DFT results

Within DFT-LDA, Ga5AlP4Sb2 (Pmm2) is found to have a calculated energy gap of 0.26 eV.
TaInS2 (P-6m2) (+1.2% uniaxial strain along [0001]) was studied in LDA (VWN), where its electronic DOS in a window of about ±0.2 eV centered on the Fermi energy equals 0.368 states/eV per atom and its average Fermi velocity equals 5.031 10⁵ m/s.
Within SCAN+rVV10, MgTl2SiTe4 (I-42m) is found to have an atomic volume of 31.4 Å^3/atom.
Within DD-r²SCANH, Na3Br2Cl (Cmcm) is found to have a calculated smallest valence-to-conduction band gap at the same k-point of 7.596 eV.
Within DFT (PBEsol), Pt2SeS (Fmmm) (-2.25% uniaxial strain along [100]) is found to have a lowest ω_opt(Γ) (< 0 if imaginary) of 64.49 cm⁻¹.
Within DFT (PBEsol), ZrTi2B2 (I4/mmm) is found to have an electronic DOS in a window of about ±0.2 eV centered on the Fermi energy of 0.813 states/eV per atom, a modulus of rigidity (Hill average) of 96.52 GPa, a modulus of elasticity (Hill average) of 244.6 GPa, a second-order elastic constant C11 of 270.1 GPa, a second-order elastic constant C12 of 124.5 GPa and a second-order elastic constant C13 of 101.4 GPa.
YGaAl2N4 (Pmm2) (uniaxial strain ε = +2.4% along [010]) was studied in r²SCAN+D3(BJ)-ATM, where its static dielectric constant equals 10.7.
Within rev-vdW-DF2, MoSeTe (R3m) ((0001)-plane biaxial strain: +3%) is found to have an a-axis length of 3.528 Å, a lattice parameter c of 19.83 Å, a ρ of 7.050 g/cc, an average distance from each atom to its closest neighbor of 2.630 Å, a shortest Mo–X distance (X in the first shell) of 2.574 Å and a longest Mo–neighbour distance in the first coordination sphere of 2.742 Å.
Within rVV10, Hf2AgCu (P4mm) is found to have an electronic DOS in a window of about ±0.2 eV centered on the Fermi energy of 0.540 states/eV per atom and an average Fermi velocity of 4.712 10⁵ m/s.
Within DFT (PBEsol), ZrSnO4 (Cmmm) is found to have an atomic volume of 12.5 Å^3/atom.
Within mTASK, LiNb3O8 (C2/c) is found to have a conduction-band effective mass of 1.45 m₀.
Li2SrTiO4 (I-42m) was studied in rigid-ion Morse (force field) (remark: without LO-TO splitting), where its highest-frequency Γ mode without LO–TO splitting equals 732 cm⁻¹.
CaNiBN (P4/nmm) was studied in PET-OMAD-S (machine-learned potential) (remark: without LO-TO splitting), where its highest-frequency Γ mode without LO–TO splitting equals 1266 cm⁻¹.
BSi2As (I-42d) was studied in SOGGA, where its lowest ω_opt(Γ) (< 0 if imaginary) equals 139.0 cm⁻¹.
Sc2ZnAl3 (R-3m) was studied in PET-MAD-S 1.6 (machine-learned potential), where its formation energy per atom equals -0.54 eV per atom.
AgBS2 (C2/c) ((001)-plane biaxial strain: -2%) was studied in HSE06+D3 (remark: without LO-TO splitting), where its highest-frequency Γ mode without LO–TO splitting equals 852 cm⁻¹.